DFT results

rev-vdW-DF2 predicts that Cl-precovered Rh(211) (5.6 Cl per nm²) with adsorbed SiH3SiH2 (lateral cell area: 1.07 nm²) (remark: this method missed its lab check on clean surfaces; a bond is so stretched that an adsorbate may be little more than its pieces; an adsorbed state may be short-lived) has a formation energy (against SiH4(g) and H2(g)) of -1.86 eV and a change in adsorption energy from the clean surface (positive if weaker) of 0.78 eV.
r2SCAN+rVV10//rev-vdW-DF2 predicts that HCO adsorbed on the (111) face of iridium with an existing adlayer of 1.9 EtCp/nm² (lateral cell area: 1.61 nm²) (remark: the same calculation in rev-vdW-DF2 missed its lab check on clean surfaces) has a formation energy (against CH4(g), H2O(g) and H2(g)) of 1.32 eV.